Computed values

Within PBE0-D3(BJ)//ωB97X-D3(BJ), gaseous Sn(OH)(OiPr) (name: hydroxo(isopropoxo)tin) (remark: not checked against measurements) is found to have an IP_vert of 9.17 eV, an adiabatic ionisation energy of 8.65 eV, a vertical electron affinity of 0.44 eV, an adiabatic electron affinity Eea of 0.67 eV and a vertical detachment energy (VDE) of the anion of 1.02 eV. Within ωB97M-V//ωB97X-D3(BJ), gaseous BH2(SiH3) (name: (silyl)borane) (remark: not checked against measurements) is found to have an IP_vert of 10.91 eV, an adiabatic ionisation energy of 9.58 eV, a vertical electron affinity of 0.52 eV, an adiabatic electron affinity Eea of 0.78 eV and a vertical detachment energy (VDE) of the anion of 0.90 eV. Within PBE0-D3(BJ)//ωB97X-D3(BJ), gaseous BiH2 (name: bismuth dihydride) (remark: not checked against measurements) is found to have an IP_vert of 8.24 eV, a vertical electron affinity of 1.23 eV, an adiabatic electron affinity Eea of 1.26 eV and a vertical detachment energy (VDE) of the anion of 1.25 eV. gaseous BCl(AsH3) (name: (arsine)chloroboron) was studied in ωB97M-V//ωB97X-D3(BJ) (remark: not checked against measurements; the neutral has a lower form), where its IP_vert equals 9.21 eV, its adiabatic ionisation energy equals 7.39 eV and its adiabatic electron affinity (rearranged anion) equals 3.03 eV.